Compound & Symmetry & Functional & Formation energy per Li atom by the RPA [eV] \\
\hline
Li-Ga-Sn compound Li$_{3}$GaSn$_{2}$ & No. 141 & derived from the RPA on formation and cohesion (on PBEsol's orbitals) & -0.71 \\